Calculated properties

cubic W (tungsten) (space group Im-3m), diffusion of tungsten-site palladium via tungsten vacancies, path: the lowest for long-range travel by DFT (r2SCAN) (remark: the same calculation in PBEsol missed its lab check) -> migration volume ΔV_m = ∂E_m/∂P 1.0 Å³, rate of change of the diffusion barrier with equibiaxial tensile strain in the (110) plane, lowest value over orientations -104 meV/%, dE_m/dε for in-plane biaxial strain, (110) plane (ε > 0 in tension, max. over orientations) 55 meV/%, strain coefficient of the migration energy under uniaxial tension along [100] -9 meV/%
diamond-cubic germanium, Pt_Ge center, charge state q = 0 by r²SCAN + T-matrix (remark: not checked against measurements; rough, as its electronic state depends on the k-points) -> minimum resonant phonon-scattering frequency, sharp or broad, from the phase shifts δ(ω) 0.77 THz
first-order saddle point on the gas-phase ligand-exchange pathway from SiF4 + GeH4 to SiHF3 + GeH3F, on the singlet potential energy surface by ωB97X-D3(BJ) -> absolute value of the imaginary frequency 299 cm^-1, silicon–germanium interatomic distance for the additional bond joining the reactants 2.90 angstrom, Si-Ge MBO (additional reactant–reactant bond) 0.19, total Hirshfeld charge of the reactant 1 fragment -0.26 e
ZrN(100) + 1.2 F/nm² (adsorbed on the bare surface), cell area 0.84 nm² by RPBE//r²SCAN+rVV10 -> work function Φ 2.88 eV, Δφ vs. the unmodified surface 0.76 eV
rock-salt magnesium oxide, Au_Mg center, charge state -1 by PBEsol (partly with r²SCAN force constants) + T-matrix (remark: not checked against measurements; the defect's scattering is probably a little low; a charged defect's resonance can depend on the cell's size) -> minimum resonant phonon-scattering frequency, sharp or broad, from the phase shifts δ(ω) 1.7 THz
amorphous In-Ga-Zn oxide (In:Ga:Zn = 1:4:1), O atom (bonded to 2 Ga and 1 Zn; 3.57 Å from the defect) at an O vacancy (charge +2; the missing O was bonded to 1 In, 2 Ga and 1 Zn; nearest metals Ga at 1.9 Å, Zn at 2.2 Å, In at 2.3 Å, Ga at 2.4 Å and Ga at 3.5 Å) by LAK on r²SCAN geometries (remark: such values missed their lab check; a learned potential made the glass; includes a lasting rearrangement of the glass) -> ¹⁷O quadrupolar coupling constant C_Q 3.63 MHz
amorphous La2O3, reaction La-O + H2 → La-H + H-O of one molecule with one La-O bond, at one 2.31 Å bond picked as typical, with the attacked La bonded to 5 O, and the leaving O to 4 La at angles of 98°, 103° and 124° to the bond by r²SCAN+rVV10 (remark: not checked against measurements; a learned potential made the glass; other bonds change too; the search is unsure in glasses with a metal) -> E(pre-reaction complex) − E(empty glass) − E(free molecule) 0.58 eV
H3O⁺-assisted cleavage of the Si–N bond by HF in water for the SiF3-N(CH3)SiH3 cluster model of SiCN, associative reaction path, 1 M etchant as a preformed complex, 3 added explicit waters by LC-ωPBE-D3(BJ)/SMD//B3LYP-D4 (remark: this method missed its lab check) -> complexation free energy at 25 °C (reactant complex minus separated reactants) 33.2 kJ mol⁻¹, free energy of TS1 (Si–F formation with H transfer) relative to the isolated reactants at 25 °C 53.7 kJ mol⁻¹, Gibbs free energy at 25 °C of adduct intermediate Int1 referenced to the infinitely separated reactants 34.9 kJ mol⁻¹, relative Gibbs energy of the adduct INT2 (25 °C, separated reactants as zero) -27.7 kJ mol⁻¹, relative free energy of the product complex (PC) at 25 °C, with the sum of the isolated reactants set to zero -77.1 kJ mol⁻¹